{"formula": "CsKMoBr6", "sg": "F-43m", "xc": "PBEsol+SOC", "density of states within about 0.2 eV of the Fermi energy [states/eV per atom]": 0.581, "maximum site-projected spin moment [μB]": 1.632, "largest absolute orbital contribution to an atom's magnetic moment [μB]": 0.135}
{"formula": "tetragonal AuGaTeSe", "sg": "P4mm", "xc": "PBEsol", "density of states within about 0.2 eV of the Fermi energy [states/eV per atom]": 0.366}
{"formula": "tetragonal W3Mo3Pt2", "sg": "P-4m2", "xc": "LDA+SOC", "density of states within about 0.2 eV of the Fermi energy [states/eV per atom]": 0.839}
{"formula": "tetragonal W8Zn", "sg": "I4/mmm", "xc": "r2SCAN", "density of states within about 0.2 eV of the Fermi energy [states/eV per atom]": 0.729}
{"formula": "Ba3SiAlSn2", "sg": "Imm2", "xc": "PBEsol", "density of states within about 0.2 eV of the Fermi energy [states/eV per atom]": 0.528, "Hill shear modulus [GPa]": 20.85, "Young's modulus (Voigt–Reuss–Hill average) [GPa]": 52.35, "Poisson's ratio (Hill)": 0.256, "polycrystalline longitudinal sound velocity [km/s]": 3.546, "v_t (polycrystal) [km/s]": 2.032}
{"formula": "monoclinic PtPd3Ge4", "sg": "Pm", "case": "strained +1.12% in shear between [100] and [010]", "xc": "LDA", "density of states within about 0.2 eV of the Fermi energy [states/eV per atom]": 0.272}
{"formula": "tetragonal YCoRuGe2", "sg": "I-4m2", "xc": "AM05", "density of states within about 0.2 eV of the Fermi energy [states/eV per atom]": 0.437}
{"formula": "monoclinic HfSeTe", "sg": "C2", "xc": "LDA", "density of states within about 0.2 eV of the Fermi energy [states/eV per atom]": 0.221}
{"formula": "hexagonal Ta2Nb2VN5", "sg": "P-6m2", "xc": "r2SCAN", "density of states within about 0.2 eV of the Fermi energy [states/eV per atom]": 0.060}
{"formula": "SnGe3Pb6", "sg": "R3m", "xc": "AM05", "density of states within about 0.2 eV of the Fermi energy [states/eV per atom]": 0.246}
{"formula": "cubic Be5Fe", "sg": "F-43m", "case": "uniaxial [001] strain of +1.5%", "xc": "TM", "density of states within about 0.2 eV of the Fermi energy [states/eV per atom]": 0.499, "spin polarisation in the vicinity of the Fermi level [%]": -68.16, "maximum site-projected spin moment [μB]": 1.519, "strain energy [meV/atom]": 1.259, "applied uniaxial stress (σ > 0 for tension) [GPa]": 3.684}
{"formula": "TiZrCN", "sg": "R3m", "xc": "v2-sregTM", "density of states within about 0.2 eV of the Fermi energy [states/eV per atom]": 0.305, "mean Fermi velocity ⟨v_F⟩ [10⁵ m/s]": 6.539}